Computed values

The band of the Hf-O stretch of OH bonded to Hf (mixed with the bend of OH bonded to Hf; the lower in wavenumber of 2 such; 2 modes per cell) at the reacting site before the step Hf-O-H* + ZrCl4 → Hf-O-ZrCl3* + HCl (earlier: HfCl4 binds at O-H and loses Cl as HCl, then H2O replaces the grafted group's Cl with OH, releasing HCl (three times)) on α-cristobalite SiO2(101) with 4.9 single silanols per nm² (1.6 nm² cell) was studied in DFT-PBEsol (remark: not checked against measurements), where its absolute IR intensity A per cell (E-field perpendicular to the surface) equals 2.2 km/mol.
Within r²SCAN+rVV10, the band of the antisymmetric C-H stretch of CH3 bonded to C (4 modes per cell) at the reacting site before the step O-AlMe(OiPr)* + H2O → O-Al(OH)(OiPr)* + CH4 (earlier: AlMe2(OiPr) monomer binds at O-H and loses Me as CH4) on amorphous InGaZnO4 slab bearing 6.9 OH per square nanometer of surface (1.2 nm² cell) (remark: not checked against measurements; one small patch, and a learned potential made the glass) is found to have an absolute IR intensity A per cell (E-field perpendicular to the surface) of 11 km/mol.